DFT results

double perovskite La₂MgO₆Sn | r²SCAN | position of the hole polaron level relative to the valence band edge: 1.38 eV | hole self-trapping energy: 0.38 eV
FeTaSe3 (P21/m) | r2SCAN+rVV10 | E_form: -0.7 eV/atom
Hf₃O₈Zr (P1̄, No. 2), Mg interstitial (Mgᵢ) | the study of a defect (r2SCAN, against HSE06's band edges, with one trapped carrier's self-interaction removed) | mid-gap defect formation energy in the most favourable chemical-potential limit: 0.07 eV | ΔE_f of the interstitial (E_F at mid-gap, μ of the pure element): -0.46 eV
CdSSe₄Zn₄ (Imm2, No. 44) | fully quasi-harmonic phonons in HSE06 (with r2SCAN's k-mesh correction) | full-QHA orientation-averaged linear expansion coefficient α_L at 300 K with the HSE06 hybrid functional: 7.5 10⁻⁶/K
Hf₆In₂N (P3̄m1, No. 164) | r²SCAN | bulk elastic modulus: 128 GPa
KMo₂O₈Pr (100) surface (I4̄, No. 82) | r²SCAN | surface energy σ: 0.8 J m-2
Br₁₂La₇Te (R3̄, No. 148) | r2SCAN+rVV10 | net magnetic moment μ: 0.0 μ_B/atom
Ag₁₈N₆O₁₈PdSe₅ (P1, No. 1) | r²SCAN | theoretical density: 6.63 g cm⁻³ | decomposition energy (negative if stable): 382 meV/atom | cohesive energy per atom: 3.11 eV/atom
Ti3Ga4 (I4/mmm) | r²SCAN | bulk elastic modulus: 120 GPa
RhTe2 (Pa-3), (201) surface | r²SCAN | surface energy σ: 0.6 J m-2
LiMgPdSb (311) surface (F4̄3m, No. 216) | PBEsol (remark: perhaps lowered by a distortion) | surface energy σ: 0.7 J m-2
GePb₂Se₂Te (P3m1, No. 156) | HSE06 | calculated E_g^dir: 0.89 eV
Ca₃Ge₄Ir₄ (100) surface (I4̄3m, No. 217) | r²SCAN | surface energy σ: 1.4 J m-2
PtSSn (P2₁3, No. 198) | HSE06 with spin-orbit coupling where it matters, averaged at 300 K, over all directions | average hole effective mass (HSE06): 0.36 m_0
Ca₁₅CrSb₁₆Sr₈ (Cm, No. 8) | HSEsol | net magnetic moment μ: 0.1 μ_B/atom
Zr2N2Se (P63/mmc) | HSE06 | calculated band-gap energy: 1.2 eV
C₂TaV₃ (Imma, No. 74) | r2SCAN+rVV10 | theoretical density: 8.44 g cm⁻³ | decomposition energy (negative if stable): 110 meV/atom | cohesive energy per atom: 6.94 eV/atom | electronic DOS g(E_F): 0.64 per eV per atom
PSn₃Zr₅ (0001) surface (P6₃/mcm, No. 193) | r²SCAN | surface energy σ: 1.6 J m-2
CaCrF₄ (I4/mcm, No. 140) | PBEsol | atomic volume: 13 A^3/atom
NiScZn (112) surface (Pnma, No. 62), ISPIN = 1 | r2SCAN+rVV10 | surface energy σ: 1.8 J m-2
TiMo3 (Immm) | r²SCAN | atomic volume: 16 A^3/atom
fersmite (CaNb₂O₆) | DD-RSH-CAM with spin-orbit coupling | calculated band-gap energy: 6.6 eV
C₃MoTa₂ (Immm, No. 71) | r²SCAN | net magnetic moment μ: 0.0 μ_B/atom
NbPd₂Te₃ (101̄) surface (P2₁/m, No. 11) | r²SCAN | electron work function: 4.9 eV